Compound & Symmetry & Case & Theory & Remark & Result \\
\hline
Ni2AuSn2 & P3m1, trigonal & neutral gold vacancy, 30-atom cell & PBEsol & - & mean density of states in a window of roughly ±0.4 eV centred on EF 0.426 states/eV per atom \\
V2TiMoS8 & Pmm2, orthorhombic & - & LDA & - & mean density of states in a window of roughly ±0.4 eV centred on EF 0.584 states/eV per atom; spin polarization P close to the Fermi level 5.85 %; maximum atom-resolved spin moment 0.479 μB \\
CrCo2Ga Heusler alloy & - & - & PBEsol & - & mean density of states in a window of roughly ±0.4 eV centred on EF 0.973 states/eV per atom; spin polarization P close to the Fermi level 82.57 %; maximum atom-resolved spin moment 1.499 μB \\
TiNi2Si6 & P-3m1 & - & OFR2 & - & mean density of states in a window of roughly ±0.4 eV centred on EF 0.375 states/eV per atom \\
GaAlBi2 & R3m & Sb substituting for Bi (next to 3 Al and 1 Ga), 1 in 14 & LDA & doubtful: the k-mesh, or the interpolation on it, may be too coarse & mean density of states in a window of roughly ±0.4 eV centred on EF 0.116 states/eV per atom \\
NiGaSn & F-43m, cubic & germanium incorporated on the gallium sublattice, 1 in 8 & PBEsol & - & mean density of states in a window of roughly ±0.4 eV centred on EF 0.357 states/eV per atom \\
Si6C5Ge & Pm, monoclinic & neutral silicon vacancy (site 1 of 6), 24-atom cell & r²SCAN-L & doubtful: the average over energy may be far from the value at the Fermi level itself, and can even change the other way & mean density of states in a window of roughly ±0.4 eV centred on EF 0.059 states/eV per atom \\
Hf2ZrCoNi2Al3 & Amm2, orthorhombic & - & r2SCAN & - & mean density of states in a window of roughly ±0.4 eV centred on EF 0.603 states/eV per atom; energy relative to the composition-weighted average of Zr3CoNi2Al3 and Hf3CoNi2Al3 in their P-62m forms 0.316 meV/atom \\
Au6In & P4/mmm & - & PBEsol & doubtful: the k-mesh, or the interpolation on it, may be too coarse & mean density of states in a window of roughly ±0.4 eV centred on EF 0.318 states/eV per atom \\
hexagonal MgB2 & - & - & vdW-DF & - & mean density of states in a window of roughly ±0.4 eV centred on EF 0.233 states/eV per atom \\
Sc5SiSeS3 & Cm, monoclinic & - & PBEsol & - & mean density of states in a window of roughly ±0.4 eV centred on EF 0.418 states/eV per atom; Hill shear modulus 59.44 GPa; Young's modulus (Voigt–Reuss–Hill average) 148.2 GPa; energy relative to the composition-weighted average of Sc5SiSe4 and Sc5SiS4 in their I4/m forms 7.284 meV/atom; VRH Poisson's ratio 0.247; polycrystalline P-wave velocity 6.717 km s⁻¹ \\
Y4SiAs2Se & I-4m2, tetragonal & - & LDA & - & mean density of states in a window of roughly ±0.4 eV centred on EF 0.192 states/eV per atom \\
Ti2PdZn & F-43m, cubic & indium incorporated on the zinc sublattice, 1 in 8 & SOGGA & - & mean density of states in a window of roughly ±0.4 eV centred on EF 0.867 states/eV per atom; spin polarization P close to the Fermi level 71.36 %; net spin magnetic moment per cell 17.11 μB; maximum atom-resolved spin moment 1.076 μB \\
TiWNi2Si2 & P21/m, monoclinic & copper incorporated on the nickel sublattice (site 2 of 2), 1 in 8 & r2SCAN & - & mean density of states in a window of roughly ±0.4 eV centred on EF 0.558 states/eV per atom \\
AuCu2GaTe4 & I-42m & - & r²SCAN+SOC & - & mean density of states in a window of roughly ±0.4 eV centred on EF 0.514 states/eV per atom \\
211 MAX phase Nb2AlC & - & platinum incorporated on the aluminum sublattice, 1 in 8 & HSE06 & - & mean density of states in a window of roughly ±0.4 eV centred on EF 0.327 states/eV per atom \\
YPt2Pd & P4/mmm, tetragonal & - & PBEsol & - & mean density of states in a window of roughly ±0.4 eV centred on EF 0.672 states/eV per atom \\
TiMo2Ge6 & C222, orthorhombic & - & HSE06 & - & mean density of states in a window of roughly ±0.4 eV centred on EF 0.260 states/eV per atom \\
MnPd14Ga & P4/mmm, tetragonal & neutral interstitial hydrogen atom, 32-atom cell & LDA & - & mean density of states in a window of roughly ±0.4 eV centred on EF 1.178 states/eV per atom; spin polarization P close to the Fermi level 4.30 %; net spin magnetic moment per cell 9.905 μB; maximum atom-resolved spin moment 3.717 μB \\
Ti5TaN6 & C2/m, monoclinic & - & BEEF-vdW & - & mean density of states in a window of roughly ±0.4 eV centred on EF 0.460 states/eV per atom \\
Nb2MoRu & Fm-3m, cubic & neutral interstitial nitrogen atom, 32-atom cell & OFR2 & - & mean density of states in a window of roughly ±0.4 eV centred on EF 0.516 states/eV per atom \\
TiNbMo6 & Amm2, orthorhombic & - & PBEsol & - & mean density of states in a window of roughly ±0.4 eV centred on EF 0.619 states/eV per atom \\
BaYCu2Ge2 & P-3m1, trigonal & - & PBEsol & - & mean density of states in a window of roughly ±0.4 eV centred on EF 0.410 states/eV per atom \\
ZrTi4NbN6 & P2/m, monoclinic & neutral titanium vacancy (site 1 of 2), 24-atom cell & r2SCAN & - & mean density of states in a window of roughly ±0.4 eV centred on EF 0.351 states/eV per atom \\